Computed values

r²SCAN+D3 run on SrGa2Se4 in Cc finished: heat of formation = -1.2 eV/atom
DFT (r2SCAN) run on CsAuAs in Cmce, No. 64 finished: heat of formation = -0.5 eV/atom
r²SCAN+rVV10 run on fluorite cadmium fluoride in Fm-3m, No. 225 finished: heat of formation = -2.5 eV/atom; vs measured: formation enthalpy = -700.4 kJ/mol, or -2.42 eV/atom (298 K, fluorine bomb calorimetry)
r²SCAN+U run on Ni₄MnO₅ in P6₃/mmc, No. 194 finished: heat of formation = -1.4 eV/atom